HSE06 hybrid DFT gives the (001) tetragonal Co2Ni surface (space group I4_1/amd) (5.2 Å film) a density of states within about 0.2 eV of the Fermi level of 0.290 states/eV per atom, a spin polarisation near the Fermi level of -25.76 % and a largest spin moment on one atom of 2.177 μB. r²SCAN+SOC predicts that rhombohedral MgCd4Te5 (space group R3m) has a hole mass (harmonic mean over directions) of 0.220 m_e. BEEF-vdW gives cubic RuCuAl2 (space group Fm-3m) a density of states within about 0.2 eV of the Fermi level of 0.404 states/eV per atom and a mean Fermi velocity of 6.823 10⁵ m/s. HSE06 hybrid DFT gives the (010) monoclinic NaPSe3 surface (space group C2/m) (7.7 Å film) an electron affinity of 3.0 eV. r2SCAN meta-GGA predicts that Zr2Mo2C3 (space group P-1) has a density of states within about 0.4 eV of the Fermi level of 0.436 states/eV per atom. r²SCAN+D3(BJ)-ATM+SOC gives tetragonal CaLa2Zn (space group P4mm) a density of states within about 0.4 eV of the Fermi level of 1.126 states/eV per atom. GGA-PBEsol gives the (10-10) rhombohedral NiCuSn6 surface (space group R-3) (8.9 Å film) (remark: doubtful: the cells may differ in a second way, such as a distortion that only some of them made, so their differences needn't come from the stated change) a density of states within about 0.2 eV of the Fermi level of 0.472 states/eV per atom. HSE06+D3 gives an atomically thin sheet of trigonal Hf2ZrS3Se3 (space group P31m) (2 layers) an electron effective mass of 0.41 m_e. HSE06 hybrid DFT predicts that orthorhombic Cs4CuAgNb2S8 (space group F222) has a calculated band gap of 3.1 eV. r2SCAN meta-GGA predicts that a Mn atom occupying a Mg lattice site in spinel Mg2VO4 (1 in 8) (remark: doubtful: this method may have relaxed the cell to another structure than the given one) has a density of states within about 0.4 eV of the Fermi level of 0.245 states/eV per atom. r²SCAN+rVV10 gives a Cd atom occupying a Mn lattice site (next to 4 Br and 2 S) in monoclinic MnBiS2Br (space group C2/m) (1 in 6) (remark: not the ground state) a net spin moment of the cell of 25 μB and a largest spin moment on one atom of 4.530 μB. Experiment gives undoped ZnSe0.5Te0.5 (alloy, F-43m) a band gap of 2.3 eV. HSE06 hybrid DFT gives a neutral Se vacancy (site 2 of 2) in orthorhombic Zn2SeTe (space group Pmm2) (24-atom cell) a calculated widest gap near the Fermi level of 1.700 eV and a calculated gap between filled and empty levels of 1.700 eV. GGA-PBEsol predicts that monoclinic RbGeF2Cl (space group P2_1/m) has a volume of 23 Å³/atom. DFT-LDA gives the (11-20) hexagonal CoNi surface (space group P-6m2) (6.1 Å film) a work function of 4.9 eV. GGA-PBEsol predicts that monoclinic YSc2In3N6 (space group Cm) has a formation energy of -0.9 eV/atom. r2SCAN meta-GGA predicts that Ta substituting for Ge in chalcopyrite ZnGeAs2 (space group I-42d) (6.25% Ta) has a net spin moment of the cell of 1 μB and a largest spin moment on one atom of 0.513 μB. r2SCAN meta-GGA predicts that a neutral Ge vacancy (site 4 of 4) in orthorhombic SnSiGe2 (space group Pmc2_1) (32-atom cell, from the pure elements) (remark: doubtful) has a formation energy of 1.9 eV. r2SCAN meta-GGA predicts that Pt2Ni2Cu3Ru (space group I4mm) has a magnetic moment of 0.5 μB/atom. MS1 gives Au substituting for Mg in MgTiF6 (space group R-3) (1 in 4) a calculated widest gap near the Fermi level of 1.957 eV and a calculated gap between filled and empty levels of 0.000 eV. optB88-vdW gives a Hg atom occupying an Al lattice site (site 4 of 6) in triclinic IrPtNi4Al6 (space group P1) (1 in 18) a density of states within about 0.4 eV of the Fermi level of 0.381 states/eV per atom. SOGGA11 gives monoclinic Sr2Y2Au2SeS5 (space group Pm) an energy of mixing from SrYAuSe3 and SrYAuS3 in the P21/m structure of 11.95 meV/atom. r2SCAN meta-GGA gives a Mg atom occupying an Ag lattice site in hexagonal Co2AgAl (space group P-6m2) (1 in 9) (remark: doubtful) a spin polarisation near the Fermi level of -37.53 %, a net spin moment of the cell of 24.71 μB and a largest spin moment on one atom of 1.525 μB. GGA-PBEsol gives the (010) monoclinic Y5S6 surface (space group C2/m) (11.5 Å film) a surface energy of 1.5 J/m2. HISS predicts that a neutral Ti vacancy in hexagonal TiCu3Al2 (space group P6_3/mmc) (48-atom cell) has a density of states within about 0.4 eV of the Fermi level of 0.340 states/eV per atom.